Simulation summary

TiMn2O6 (space group P-31m, trigonal) / EV93 (remark: not the ground state) / magnetic moment: 0.7 μ_B/atom